With DFT-r2SCAN, we obtain for tetragonal Hf$_{3}$ZrO$_{8}$ [P-42m, No. 111] (remark: doubtful: the cell and its end members may not have kept one structure) a mixing energy relative to ZrO$_{2}$ and HfO$_{2}$ in the P4/nbm structure of 1.047 meV/atom.

Calculations on tetragonal HfZr$_{3}$O$_{8}$ [P422, No. 89] with B3PW91 (remark: doubtful: it includes the strain energy of another functional's geometry) yield a mixing energy relative to ZrO$_{2}$ and HfO$_{2}$ in the P4/nbm structure of 2.119 meV/atom.